Calculations on Ga as a dilute alloying solute in CoNi7Si8 in P-1 with DFT (r2SCAN) yield a heat of solution of Ga of -0.08 eV, a heat of solution of Ga at saturation of 0.21 eV, a change of volume by one atom of Ga of 2.1 Å³ and an excess of the heat at saturation over that from the element of 0.29 eV.

With DFT (r2SCAN), we obtain for Ga as a dilute alloying solute in TiNbC2 in R-3m a heat of solution of Ga of 2.98 eV, a heat of solution of Ga at saturation of 3.00 eV and a change of volume by one atom of Ga of -1.2 Å³.

Calculations on Ga as a dilute alloying solute in Ru7B3 in P63mc with DFT (r2SCAN) yield a heat of solution of Ga of -0.18 eV, a heat of solution of Ga at saturation of 0.54 eV and a change of volume by one atom of Ga of -0.1 Å³.

Calculations on Ga as a dilute alloying solute in MnFe3Si4 in R3 with DFT (r2SCAN) yield a heat of solution of Ga of 0.33 eV, a heat of solution of Ga at saturation of 0.38 eV, a change of volume by one atom of Ga of 4.5 Å³ and an excess of the heat at saturation over that from the element of 0.05 eV.

With DFT (r2SCAN), we obtain for Ga as a dilute alloying solute in La5Ge6 in Cmmm a heat of solution of Ga of -0.80 eV, a heat of solution of Ga at saturation of -0.10 eV, a change of volume by one atom of Ga of -0.6 Å³ and an excess of the heat at saturation over that from the element of 0.69 eV.

Calculations on Ga as a dilute alloying solute in TaRu7 in P-6m2 with DFT (r2SCAN) yield a heat of solution of Ga of -0.60 eV, a heat of solution of Ga at saturation of 0.96 eV and a change of volume by one atom of Ga of 0.7 Å³.

Calculations on Ga as a dilute alloying solute in tetragonal WSi2 with DFT (r2SCAN) yield a heat of solution of Ga of 0.02 eV, a heat of solution of Ga at saturation of 0.13 eV, a change of volume by one atom of Ga of 2.3 Å³ and an excess of the heat at saturation over that from the element of 0.11 eV.